Simulation summary

| Crystal | Case | Functional | Remark | ΔG(separated reactants → adduct Int2) at 25 °C [kJ/mol] |
|---|---|---|---|---|
| aqueous SiF3-OPO(OH)2 + H2O reaction (Si–O cleavage, cluster model of phosphosilicate glass) | 3 additional explicit water molecules, pure water, associative mechanism | r²SCAN-D4/SMD//B3LYP-D4 | this method missed its lab check | -51.4 |
| aqueous etching reaction in which HF acts with H3PO4 to split the Si–N bond of Si(NH2)F2-N(SiH3)2 (a model cluster for Si3N4) | 3 extra explicit H2O, [preassociated etchant] = 1 M, associative mechanism | r²SCAN-D4/SMD//B3LYP-D4 | this method missed its lab check; a structure keeps a stray imaginary mode | -51.9 |